At the r2SCAN+rVV10 level, C10H10O3 (P-1) shows a mean Bader basin volume (C) of 9.7 Å³, a mean Bader basin volume (H) of 5.8 Å³ and a mean Bader basin volume (O) of 15.6 Å³.

According to r²SCAN, Pt4Pd2Mg (C2/m) has an interband ε2 (3 eV) of 11 and an interband ε2 (5 eV) of 4.7.

At the r²SCAN level, Ga3RhLa (Cmcm) shows an elastic constant (C44) of 54.7 GPa, an elastic constant (C55) of 69.1 GPa and an elastic constant (C66) of 46.3 GPa.

According to r²SCAN, Zn4Ag5Ca2 (Fmmm) has a unscreened plasma energy of free electrons of 5.22 eV, a least unscreened plasma energy over polarisations of 4.66 eV, a lowest plasmon of 9.01 eV, a plasmonic quality −ε1/ε2 at 633 nm of 1.6, a sunlight absorbed by an opaque piece of 23 % and a daylight through a 10 nm film of 40 %.

According to r2SCAN+U shifted to the HSE06 gap, CsRb5ZnFeO5 (Cm) has a refractive index at 589 nm (at 21° from c) of 1.85, a refractive index at 589 nm (along b) of 1.87 and a refractive index at 589 nm (at 24° from a) of 1.90.

At the r2SCAN+rVV10 level, C12H28B10Si2 (C2/m) shows a field gradient Vzz (Si) of 3.82 ×10²¹ V/m² and a field gradient's asymmetry (Si) of 0.00.

At the HSE06 level, Na3Sr3Bi2Sb (P-62m) shows a calculated band gap of 1.1 eV.

At the r²SCAN level, rhombohedral sodium hexafluoroarsenate(V) shows a shear modulus of 10.4 GPa, a Young's modulus of 23.9 GPa, a Poisson ratio of 0.16, a density of 3.24 g/cm³, a hydrostatic bulk modulus of 10.4 GPa and a universal anisotropy index of 6.3.

According to r²SCAN, hafnium diphosphide (HfP2) (P4/nmm) has a formation energy of -1.0 eV per atom.

At the r2SCAN+rVV10 level, AuSbS2 (C2/c) shows an electron density of states mass of 0.68 m_e, an effective density of conduction states at 300 K of 1.4e+19 per cm³, a distance to the next conduction band of 0.62 eV, a hole mass of 1.0 m_e, a hole density of states mass of 1.4 m_e and an effective density of valence states at 300 K of 4.1e+19 per cm³.

According to r²SCAN, YSn (Pnma) has a states at Fermi level with spin-orbit coupling of 0.44 per eV per atom.

At the r2SCAN+rVV10 level, PaTl2Te3 (C2/m) shows an energy above hull of 0.0 meV/atom, a cohesive energy of 3.92 eV/atom and a density of 7.82 g/cm³.